| Formula | Symmetry | System | Method | Remark | Result |
|---|---|---|---|---|---|
| alpha-Al₂O₃ | No. 167 | point defect Ni_Al, charge 0, spin 1/2, about C1 symmetry, nucleus: O with 3 Al at 1.88 to 2.00 Å and 1 Ni at 1.89 Å, 1.89 Å from the atom with the most spin | r2SCAN on HSE06 geometries | - | CQ(¹⁷O) -4.89 MHz; N↑ − N↓ in the atom's Voronoi cell -0.040 electrons |
| monoclinic HfO₂ | - | Mg_Hf-F_O, charge 0, spin 1/2, on the O site with 3 Hf at a mean 2.08 Å, about C1 symmetry, nucleus: O with 3 Hf at 2.04 to 2.18 Å, 2.64 Å from the atom with the most spin | DFT-HSE06 | this charge is never the stable one; the sign means little, as η is near 1 | CQ(¹⁷O) 1.48 MHz; EFG asymmetry parameter η 0.99 |